Formula & Symmetry & System & Theory & Remark & Result \\
\hline
Sn$_{3}$InO & Cmcm & - & r²SCAN & - & density of states N(E) averaged over approximately E$_{F}$ ± 0.2 eV 0.371 states/eV per atom \\
Fe$_{2}$Pt$_{3}$Ni$_{2}$ & C2/m & - & r²SCAN & - & density of states N(E) averaged over approximately E$_{F}$ ± 0.2 eV 0.769 states/eV per atom; spin polarisation of the electronic states near the Fermi level -60.64 %; largest atomic spin magnetic moment 3.224 μ_B \\
Zr$_{2}$InC MAX phase & P6$_{3}$/mmc & - & SG4 & - & density of states N(E) averaged over approximately E$_{F}$ ± 0.2 eV 0.279 states/eV per atom \\
InGa$_{2}$B$_{2}$Bi$_{5}$ & R3m & biaxially strained by +3.6% in the (0001) plane & SCAN+rVV10 & - & density of states N(E) averaged over approximately E$_{F}$ ± 0.2 eV 0.207 states/eV per atom \\
Nb$_{2}$AlC MAX phase & - & - & r²SCAN & - & density of states N(E) averaged over approximately E$_{F}$ ± 0.2 eV 0.366 states/eV per atom \\
Y$_{3}$Si$_{7}$ & Cmmm & same cell size and shape as Y$_{3}$Ge$_{7}$ & r²SCAN & - & density of states N(E) averaged over approximately E$_{F}$ ± 0.2 eV 0.400 states/eV per atom \\
Pt6InSb & P4/mmm & on the lattice of Ni6InSb & HSE12s & - & density of states N(E) averaged over approximately E$_{F}$ ± 0.2 eV 0.212 states/eV per atom \\
Rh$_{3}$PtCu$_{4}$ & P2/m & at 8 GPa & GGA-PBEsol & - & density of states N(E) averaged over approximately E$_{F}$ ± 0.2 eV 0.848 states/eV per atom \\
Ga$_{5}$N$_{3}$P$_{2}$ & R3m & biaxially strained by -1.5% in the (0001) plane & r²SCAN & - & density of states N(E) averaged over approximately E$_{F}$ ± 0.2 eV 0.044 states/eV per atom; energy difference ΔE with respect to the unstrained lattice 5.864 meV per atom; average in-plane normal stress (+ tensile, − compressive) -4.310 GPa \\
Y$_{3}$Pt$_{2}$Hg$_{3}$ & P$\bar{6}$2m & - & DFT-LDA & - & density of states N(E) averaged over approximately E$_{F}$ ± 0.2 eV 0.629 states/eV per atom \\
In2AlAs3 & P-3m1 & - & GGA-PBEsol & doubtful & density of states N(E) averaged over approximately E$_{F}$ ± 0.2 eV 0.482 states/eV per atom \\
MoPSb & Cmc21 & -2.4% biaxial strain in the (100) plane, other dimensions held & DFT-LDA & - & density of states N(E) averaged over approximately E$_{F}$ ± 0.2 eV 0.233 states/eV per atom \\
BaCuZnGe$_{2}$ & I$\bar{4}$m2 & - & GGA-PBEsol & - & density of states N(E) averaged over approximately E$_{F}$ ± 0.2 eV 0.315 states/eV per atom; isotropic shear modulus μ (Hill approximation) 41.16 GPa; Hill Young's modulus E$_{H}$ 102.9 GPa; elastic stiffness coefficient c$_{11}$ 126.4 GPa; elastic stiffness coefficient c$_{12}$ 35.36 GPa; elastic stiffness coefficient c$_{13}$ 48.57 GPa \\
GeSiCSn & Pmm2 & - & HSE & - & density of states N(E) averaged over approximately E$_{F}$ ± 0.2 eV 0.091 states/eV per atom \\
Sr3PtAl2InSb2 & Amm2 & - & rMS-RPBEl & - & density of states N(E) averaged over approximately E$_{F}$ ± 0.2 eV 0.309 states/eV per atom \\
Hf$_{2}$TiRu & P4/mmm & - & GGA-PBEsol & - & density of states N(E) averaged over approximately E$_{F}$ ± 0.2 eV 1.316 states/eV per atom; mean Fermi speed 2.916 10⁵ m/s \\